First-principles data

crystal	space group	case	theory	remark	transition-state energy ETS for dissociative adsorption of H2 (r²SCAN) [eV]
ZrBeSi	P63/mmc	(10-12) surface	r2SCAN	on (10−12), next to Be and Zr, at a higher saddle than the lowest, with the bond at 1.12 Å	-0.29